First-principles data

## zinc-blende GaP in F-43m, V migration by the interstitial mechanism, path: the lowest for long-range travel, charge 0
DFT-PBEsol results
remark: not checked against measurements
lowest principal value of the saddle's elastic dipole less the ground state's orientation average (positive if it expands the crystal): 1.7 eV
middle principal value of the saddle's elastic dipole less the ground state's orientation average (positive if it expands the crystal): 6.2 eV
highest principal value of the saddle's elastic dipole less the ground state's orientation average (positive if it expands the crystal): 6.2 eV

## calcium fluoride in Fm-3m, #225, diffusion of interstitial Br, path: the lowest for long-range travel within one plane, charge -1
DFT (r2SCAN) results
remark: not checked against measurements
lowest principal value of the saddle's elastic dipole less the ground state's orientation average (positive if it expands the crystal): -7.4 eV
middle principal value of the saddle's elastic dipole less the ground state's orientation average (positive if it expands the crystal): -6.9 eV
highest principal value of the saddle's elastic dipole less the ground state's orientation average (positive if it expands the crystal): 4.0 eV